DFT results

With HISS, we obtain for Y4OS3 [Cmmm, no. 65] a calculated band-gap energy of 0.00 eV.
Calculations on MgBeGe2As4 [I-4] with r²SCAN yield a calculated band-gap energy of 0.89 eV.
Calculations on CdPbPAs [R3m, no. 160] (in the CdSnPAs lattice) with HSE06 yield a calculated band-gap energy of 0.00 eV.
Calculations on VRuCu2 [P4/mmm, no. 123] with PBEsol+DMFT yield a calculated band-gap energy of 0.00 eV.
With r²SCAN, we obtain for W2TaNbC4 [Pmmm, no. 47] a calculated band-gap energy of 0.00 eV.
With LDA, we obtain for corundum-type V2O3 [R-3c] (-1.2% biaxial strain in the (10-10) plane) a calculated band-gap energy of 0.00 eV. Experimentally, unstrained V2O3 (phase not stated) has a band gap of 0.6 eV (approximate, insulating phase below about 150 K).
With DD-PBE0, we obtain for orthorhombic SiS2 a calculated band-gap energy of 5.00 eV.
Calculations on Zr3Co [Cmcm, no. 63] (+2.25% [010]/[001] shear strain) with HSE06 yield a calculated band-gap energy of 0.00 eV.